Computed values

According to r²SCAN shifted to the HSE06 gap, CaSb2O4 in No. 135 has a n_⊥c (λ = 589 nm) of 1.98 and an index of refraction along c at a wavelength of 589 nm of 2.07.

At the r²SCAN shifted to the HSE06 gap + SOC level, BiCa2SrN in No. 123 shows a n_⊥c (λ = 589 nm) of 3.31 and an index of refraction along c at a wavelength of 589 nm of 3.42.